Calculated properties

1. Bi2TeSe6 (space group P21): r2SCAN+rVV10 density ρ 6.27 g/cm^3, formation energy ΔEcp relative to the most competing phases 20 meV per atom, cohesive energy (E_coh) 2.87 eV atom⁻¹
2. Sc4Ni2In3Si (space group #25): r2SCAN density ρ 5.88 g/cm^3, formation energy ΔEcp relative to the most competing phases 93 meV per atom, cohesive energy (E_coh) 4.30 eV atom⁻¹, Fermi-level density of states 0.47 per eV per atom
3. HfSbSiSe6 (space group #2): r2SCAN+rVV10 density ρ 5.23 g/cm^3, formation energy ΔEcp relative to the most competing phases 67 meV per atom, cohesive energy (E_coh) 4.09 eV atom⁻¹
4. Zn2ZrO4 (space group #7): r2SCAN density ρ 5.87 g/cm^3, formation energy ΔEcp relative to the most competing phases 33 meV per atom
5. BiGaZrO5 (space group #9): r2SCAN+rVV10 density ρ 7.38 g/cm^3, formation energy ΔEcp relative to the most competing phases 38 meV per atom, cohesive energy (E_coh) 5.71 eV atom⁻¹
6. Au7Sn2C (space group #2): r2SCAN density ρ 13.84 g/cm^3, formation energy ΔEcp relative to the most competing phases 47 meV per atom, cohesive energy (E_coh) 3.81 eV atom⁻¹, Fermi-level density of states 0.28 per eV per atom
7. Ba3Sn4Ge2 (space group P-3m1): r2SCAN density ρ 5.72 g/cm^3, formation energy ΔEcp relative to the most competing phases 19 meV per atom, cohesive energy (E_coh) 3.65 eV atom⁻¹, Fermi-level density of states 0.04 per eV per atom
8. Ni6PdPt (space group Fm-3m): r2SCAN density ρ 11.47 g/cm^3, formation energy ΔEcp relative to the most competing phases 16 meV per atom, cohesive energy (E_coh) 4.74 eV atom⁻¹, Fermi-level density of states 1.17 per eV per atom
9. Mo3S7 (space group #8): r2SCAN+rVV10 density ρ 4.29 g/cm^3, formation energy ΔEcp relative to the most competing phases 12 meV per atom, cohesive energy (E_coh) 4.83 eV atom⁻¹
10. TiFe2B4 (space group #71): r2SCAN density ρ 5.77 g/cm^3, formation energy ΔEcp relative to the most competing phases 54 meV per atom, cohesive energy (E_coh) 6.10 eV atom⁻¹, Fermi-level density of states 0.34 per eV per atom
11. NiHf2N3 (space group #12): r2SCAN density ρ 9.96 g/cm^3, cohesive energy (E_coh) 6.67 eV atom⁻¹
12. LaScC2 (space group #1), spin polarisation off: r2SCAN+rVV10 density ρ 5.29 g/cm^3, cohesive energy (E_coh) 6.26 eV atom⁻¹, Fermi-level density of states 0.082 per eV per atom
13. V11Co3 (space group #191): r2SCAN density ρ 6.93 g/cm^3, cohesive energy (E_coh) 4.69 eV atom⁻¹, Fermi-level density of states 0.825 per eV per atom
14. Ba2Sr3Ga3Pa3TiO18 (space group #143): r2SCAN density ρ 6.95 g/cm^3, formation energy ΔEcp relative to the most competing phases 127 meV per atom, cohesive energy (E_coh) 6.20 eV atom⁻¹
15. HoAgO2 (space group #166): r2SCAN density ρ 7.81 g/cm^3, formation energy ΔEcp relative to the most competing phases -2 meV per atom
16. AlGe5 (space group #44): r2SCAN density ρ 4.65 g/cm^3, formation energy ΔEcp relative to the most competing phases 68 meV per atom, cohesive energy (E_coh) 3.76 eV atom⁻¹, Fermi-level density of states 0.26 per eV per atom
17. MgCr(CO3)2 (space group #5): r2SCAN+U+rVV10 density ρ 3.39 g/cm^3, formation energy ΔEcp relative to the most competing phases 75 meV per atom
18. AlRhTiO5 (space group #13), spin polarisation off: r2SCAN+U density ρ 5.43 g/cm^3
19. SiO (space group #53): r2SCAN+rVV10 density ρ 2.31 g/cm^3, formation energy ΔEcp relative to the most competing phases 435 meV per atom, cohesive energy (E_coh) 5.69 eV atom⁻¹; vs experimental value: SiO (phase not stated): density = 2.1 g/cm³
20. AgAsSe3 (space group #4): r2SCAN+rVV10 density ρ 5.13 g/cm^3, formation energy ΔEcp relative to the most competing phases 47 meV per atom, cohesive energy (E_coh) 2.94 eV atom⁻¹
21. Sr4Mn2NCl9 (space group #113): r2SCAN+U+rVV10 density ρ 3.23 g/cm^3, formation energy ΔEcp relative to the most competing phases 43 meV per atom
22. ZrO2(NO2) (space group #59): r2SCAN+rVV10 density ρ 3.34 g/cm^3, formation energy ΔEcp relative to the most competing phases 262 meV per atom, cohesive energy (E_coh) 5.46 eV atom⁻¹
23. Cu3Zn2O5 (space group #12): r2SCAN+rVV10 density ρ 6.79 g/cm^3, formation energy ΔEcp relative to the most competing phases 64 meV per atom, cohesive energy (E_coh) 4.08 eV atom⁻¹
24. BaOs2O6 (space group #162): r2SCAN density ρ 7.43 g/cm^3, formation energy ΔEcp relative to the most competing phases 36 meV per atom, cohesive energy (E_coh) 5.59 eV atom⁻¹
25. Ga2GeSb (space group R3m): r2SCAN+rVV10 density ρ 5.49 g/cm^3, formation energy ΔEcp relative to the most competing phases 77 meV per atom, cohesive energy (E_coh) 3.26 eV atom⁻¹, Fermi-level density of states 0.10 per eV per atom
26. ErH2(BH4) (space group #2): r2SCAN+rVV10 density ρ 4.70 g/cm^3, formation energy ΔEcp relative to the most competing phases 51 meV per atom
27. W3RhP2 (space group #11): r2SCAN+rVV10 density ρ 13.93 g/cm^3, formation energy ΔEcp relative to the most competing phases 223 meV per atom, cohesive energy (E_coh) 6.56 eV atom⁻¹, Fermi-level density of states 0.58 per eV per atom
28. Cu3SiO3 (space group #1): r2SCAN density ρ 5.02 g/cm^3, formation energy ΔEcp relative to the most competing phases 74 meV per atom, cohesive energy (E_coh) 4.99 eV atom⁻¹, Fermi-level density of states 0.11 per eV per atom
29. Ga2IrO5 (space group C2/c): r2SCAN density ρ 8.57 g/cm^3, formation energy ΔEcp relative to the most competing phases 77 meV per atom, cohesive energy (E_coh) 4.96 eV atom⁻¹, Fermi-level density of states 0.17 per eV per atom
30. FeN (space group #216): r2SCAN density ρ 5.30 g/cm^3, cohesive energy (E_coh) 4.88 eV atom⁻¹
31. Ti2Zn3Si (space group #99): r2SCAN density ρ 5.94 g/cm^3, formation energy ΔEcp relative to the most competing phases 142 meV per atom, cohesive energy (E_coh) 3.37 eV atom⁻¹, Fermi-level density of states 0.47 per eV per atom
32. Mg5B2 (space group #47): r2SCAN density ρ 2.04 g/cm^3, formation energy ΔEcp relative to the most competing phases 81 meV per atom, cohesive energy (E_coh) 2.99 eV atom⁻¹, Fermi-level density of states 0.27 per eV per atom